Calculated properties

1. monoclinic gallium oxide, K-on-Ga substitution, Ga(oct) site, q = -2, N_def = 1×10²⁶ m⁻³, 300 K, relaxation-time approx., no scattering by free electrons or holes: HSE06 (partly with r2SCAN force constants) + T-matrix and Boltzmann transport (remark: the same calculation in r2SCAN missed its lab check on dopants that give free carriers; the defect's scattering is probably a little low) vibrational frequency below which modes carry 50% of the phonon heat flux 2.0 THz, phonon mean-free-path threshold below which 50% of heat conduction occurs 72 nm
2. wurtzite gallium nitride, Pb-on-Ga substitution, charge state -1, free-carrier scattering neglected, defect concentration 1 × 10²⁰ cm⁻³, T = 300 K, RTA: r2SCAN + T-matrix and Boltzmann transport (remark: this method missed its lab check on dopants that give free carriers; the defect's scattering is probably a little low) vibrational frequency below which modes carry 50% of the phonon heat flux 3.4 THz, phonon mean-free-path threshold below which 50% of heat conduction occurs 99 nm